DFT results

According to DFT-r2SCAN, InAlP2 (P-4m2) with Ge on 6.25% of the In sites (6.8×10²⁰ cm⁻³) (ordered alloy, periodic array of neutral dopants, at the undoped r2SCAN lattice, no spin-orbit coupling) (remark: not checked against measurements) has a CBM weight on Ge of 5.0 % and a conduction band edge spin splitting (minority minus majority) of 0.023 eV.